Simulation summary

Task: estimate the r2SCAN meta-GGA result for Ba₂Zn₂GeSi (space group P4mm, #99).
Answer: nearest neighbours (Zn–Si) 2.64 Å, nearest neighbours (Zn–Ge) 2.69 Å and nearest neighbours (Ba–Zn) 3.30 Å